Calculated properties

Calculations on the band of the symmetric B-O stretch of OH bonded to B (mixed with the Si-O stretch of O bonded to B and Si; motion of the slab's own bonds; one mode per cell) at the reacting site before the step B-O-H* + Hf(NMe2)4 → B-O-Hf(NMe2)3* + HNMe2 (earlier: BCl3 binds at O-H and loses Cl as HCl, then H2O replaces the grafted group's Cl with OH, releasing HCl (twice)) on alpha-cristobalite SiO2 (101) surface carrying 4.9 × 10¹⁴ single silanols/cm² (1.6 nm² cell) with PBEsol (remark: not checked against measurements; less sure, as it couples to atoms that were held) yield an infrared intensity (per cell, field normal to the surface) of 22 km/mol.